Y₃O₂NS [P6₃mc], wavelength: 266, thickness: 1000, diameter: 30, bias: 2, gap: HSE06, bands: semilocal by HSE06, with r2SCAN's spin-orbit correction => theoretical photodiode band gap 3.33 eV
Cd₄SeS₃ [R3m], wavelength: 405, thickness: 500, diameter: 20, bias: 1.2, gap: HSE06, bands: semilocal by HSE06, with r2SCAN's spin-orbit correction => theoretical photodiode band gap 1.61 eV
Sn₂Ca₆Sr₃GeS₁₂ [P3m1] by HSE06, with r2SCAN's spin-orbit correction => theoretical photodiode band gap 1.24 eV
Bi₂Sr₂O₇ [Imma], wavelength: 430, thickness: 400, diameter: 20, bias: 0.8, gap: HSE06, bands: semilocal by HSE06, with r2SCAN's spin-orbit correction => theoretical photodiode band gap 1.71 eV
GaAl2N3 [Pnnm], wavelength: 193, thickness: 2000, diameter: 80, bias: 5, gap: HSE06, bands: semilocal by HSE06, with r2SCAN's spin-orbit correction => theoretical photodiode band gap 4.65 eV
Al4As2S3 [Pca21], wavelength: 266, thickness: 1200, diameter: 40, bias: 3, gap: HSE06, bands: semilocal by HSE06, with r2SCAN's spin-orbit correction => theoretical photodiode band gap 3.29 eV
2H-carborundum, wavelength: 193, thickness: 1000, diameter: 30, bias: 2, gap: HSE06, bands: semilocal by HSE06, without spin-orbit coupling => theoretical photodiode band gap 3.16 eV
IrRhSe₃ [R3̄], wavelength: 980, thickness: 1500, diameter: 20, bias: 2, gap: HSE06, bands: hse06 by HSE06, with r2SCAN's spin-orbit correction => theoretical photodiode band gap 0.62 eV
ZnAl2GeN4 [Pmn21], wavelength: 193, thickness: 2000, diameter: 80, bias: 5, gap: HSE06, bands: semilocal by HSE06, with r2SCAN's spin-orbit correction => theoretical photodiode band gap 4.42 eV
PtPdP₄ [P2₁/c], wavelength: 630, thickness: 600, diameter: 10, bias: 0.5, gap: HSE06, bands: semilocal by HSE06, with r2SCAN's spin-orbit correction => theoretical photodiode band gap 0.69 eV
Zn₂BaSe₃ [Pmn2₁], wavelength: 355, thickness: 2000, diameter: 80, bias: 5, gap: HSE06, bands: semilocal by HSE06, with r2SCAN's spin-orbit correction => theoretical photodiode band gap 2.36 eV
Cd₂Ge₂AsP₃ [C2], wavelength: 670, thickness: 2000, diameter: 20, bias: 3, gap: HSE06, bands: semilocal by HSE06, with r2SCAN's spin-orbit correction => theoretical photodiode band gap 1.34 eV
ilmenite cadmium metastannate, wavelength: 355, thickness: 2000, diameter: 80, bias: 5, gap: HSE06, bands: semilocal, shift: -0.7 by HSE06, with r2SCAN's spin-orbit correction and a shift set by hand (remark: with an input set by hand) => theoretical photodiode band gap 2.26 eV
TlSbSeS [P1̄] by HSE06, with r2SCAN's spin-orbit correction => theoretical photodiode band gap 1.18 eV
BiMg₄Ba₂Sb₃ [P3̄m1], wavelength: 580, thickness: 500, diameter: 5, bias: 0, gap: HSE06, bands: semilocal by HSE06, with r2SCAN's spin-orbit correction => theoretical photodiode band gap 0.95 eV
HgTl₂S₄ [I4̄2m], wavelength: 940, thickness: 800, diameter: 10, bias: 2.8, gap: HSE06, bands: hse06 by HSE06, with r2SCAN's spin-orbit correction => theoretical photodiode band gap 1.05 eV
monoclinic hafnium(IV) oxide [P2₁/c], wavelength: 213, thickness: 1200, diameter: 40, bias: 3, gap: HSE06, bands: semilocal by HSE06, with r2SCAN's spin-orbit correction => theoretical photodiode band gap 5.68 eV
BiCdO3 [R3], wavelength: 430, thickness: 400, diameter: 20, bias: 0.8, gap: HSE06, bands: semilocal, shift: 0.12 by HSE06, with r2SCAN's spin-orbit correction and a shift set by hand (remark: with an input set by hand) => theoretical photodiode band gap 1.87 eV
Al₄Y₂Ba₆O₁₅ [P2/c] by HSE06, with r2SCAN's spin-orbit correction => theoretical photodiode band gap 5.55 eV
Ga₄Cd₃HgAs₄S₄ [Pm], wavelength: 530, thickness: 600, diameter: 10, bias: 0.5, gap: HSE06, bands: semilocal by HSE06, with r2SCAN's spin-orbit correction => theoretical photodiode band gap 1.36 eV
GeAs₂S [Pmn2₁], wavelength: 670, thickness: 2500, diameter: 30, bias: 5, gap: HSE06, bands: semilocal by HSE06, with r2SCAN's spin-orbit correction => theoretical photodiode band gap 0.94 eV
In₂MgTe₂Se₂ [C2], wavelength: 430, thickness: 400, diameter: 20, bias: 0.8, gap: HSE06, bands: semilocal by HSE06, with r2SCAN's spin-orbit correction => theoretical photodiode band gap 1.77 eV
MgSn2O5 [P-1], wavelength: 266, thickness: 1000, diameter: 30, bias: 2, gap: HSE06, bands: semilocal by HSE06, with r2SCAN's spin-orbit correction => theoretical photodiode band gap 3.80 eV
MgCdC₂N₄ [R3̄m], wavelength: 248, thickness: 2000, diameter: 50, bias: 3, gap: HSE06, bands: semilocal by HSE06, with r2SCAN's spin-orbit correction => theoretical photodiode band gap 4.34 eV
LaInB₂O₆ [R3̄], wavelength: 193, thickness: 1200, diameter: 40, bias: 3, gap: HSE06, bands: semilocal by HSE06, with r2SCAN's spin-orbit correction => theoretical photodiode band gap 5.84 eV
PbBi2S4 [R-3m], wavelength: 800, thickness: 800, diameter: 10, bias: 2.8, gap: HSE06, bands: hse06 by HSE06, with r2SCAN's spin-orbit correction => theoretical photodiode band gap 0.75 eV
AuCoO₂ [R3̄m], wavelength: 530, thickness: 600, diameter: 10, bias: 0.5, gap: HSE06, bands: semilocal by HSE06, with r2SCAN's spin-orbit correction => theoretical photodiode band gap 1.27 eV
SnCd₄Ge₂SiAs₈ [P4̄], wavelength: 850, thickness: 800, diameter: 10, bias: 2.8, gap: HSE06, bands: hse06 by HSE06, with r2SCAN's spin-orbit correction => theoretical photodiode band gap 0.62 eV
Sc4Ga2O9 [Cmc21], wavelength: 213, thickness: 1200, diameter: 40, bias: 3, gap: HSE06, bands: semilocal by HSE06, with r2SCAN's spin-orbit correction => theoretical photodiode band gap 5.38 eV